Calculated properties

| compound | space group | case | theory | remark | surface formation energy [J m⁻²] |
|---|---|---|---|---|---|
| Al2BAs3 | Imm2 | (010) surface, 22.8 Å film | PET-OMat-S+D3(BJ) (machine-learned potential) | - | 1.17 |
| CdZn2S3 | Imm2 | (100) surface, 7.7 Å film | r²SCAN+D4 | - | 0.60 |
| AlSiP3 | Pnma | (001) surface, 12.1 Å film | r²SCAN+D3(BJ) | doubtful: it includes the strain energy of another functional's geometry | 0.96 |
| iron niobium oxide Fe2Nb2O7 | C2/m, No. 12 | (010) surface plane, 8.1 Å film | r²SCAN+rVV10 | - | 0.68 |
| lanthanum tantalum germanide LaTaGe | P4/nmm, No. 129 | (100) surface plane, 4.0 Å film | MACE-MPA-0 (machine-learned potential) | - | 1.27 |
| (11-20) In4N3As surface | P3m1, No. 156 | 3.7 Å film | r2SCAN | - | 0.65 |
| CsTeSe3 | P21/c | (001) surface, 19.6 Å film | HSE06 | - | 0.14 |
| lanthanum dititanate (La2Ti2O7) | C2/m, No. 12 | (110) surface plane, 5.8 Å film | vdW-DF2 | doubtful: it includes the strain energy of another functional's geometry | 0.86 |
| Ta4Mo intermetallic | I4/m, No. 87 | (100) surface plane, 10.9 Å film | EAM (force field) | - | 2.38 |
| (100) CuTiGeSi surface | P4/nmm, No. 129 | 3.6 Å film | HSE06 | doubtful: it includes the strain energy of another functional's geometry | 1.48 |
| ZrNbMn2 | P4/mmm | (110) surface, 4.3 Å film | r2SCAN | doubtful: it includes the strain energy of another functional's geometry | 1.67 |
| Co2Pd2Ni3 intermetallic | R3m, No. 160 | (11-20) surface plane, 5.1 Å film | PBEsol | - | 2.22 |
| TiW intermetallic | Cmme, No. 67 | (110) surface plane, 6.4 Å film | BEEF-vdW | doubtful: it includes the strain energy of another functional's geometry | 2.84 |
| CoPtNi2Al4 | P4mm | (110) surface, 8.1 Å film | PET-OMat-S (machine-learned potential) | - | 1.53 |
| EuCd2Sb2 | P-3m1 | (10-11) surface, 10.7 Å film | PBEsol | - | 0.39 |
| YAu3Ga2 intermetallic | C2/m, No. 12 | (100) surface plane, 22.9 Å film | HSE06 | doubtful: it includes the strain energy of another functional's geometry | 1.08 |
| (100) AgPS surface | Pnma, No. 62 | 17.7 Å film | optB88-vdW | doubtful: it includes the strain energy of another functional's geometry | 0.41 |
| (001) Ra2GeO4 surface | I4/mmm, No. 139 | 13.3 Å film | r2SCAN | - | 0.27 |
| titanium germanide Ti2Ge | P4/nmm, No. 129 | (001) surface plane, 14.2 Å film | r2SCAN | - | 1.57 |
| Sc2In3 | P4/m | (100) surface, 10.6 Å film | r²SCAN+D3(BJ) | - | 1.30 |
| cesium chromium telluride Cs4CrTe4 | I-42m, No. 121 | (110) surface plane, 5.3 Å film | MACE-MPA-0 (machine-learned potential) | - | 0.22 |
| SrCa2Au3 intermetallic | P4/mmm, No. 123 | (101) surface plane, 3.4 Å film | r2SCAN | - | 0.84 |
| Pb2FeTaO6 | I4/m | (100) surface, 5.6 Å film | r2SCAN | not the ground state | 0.47 |
| barium strontium telluride BaSrTe2 | R3m, No. 160 | (11-20) surface plane, 11.7 Å film | PBEsol+D3(BJ) | doubtful: it includes the strain energy of another functional's geometry | 0.79 |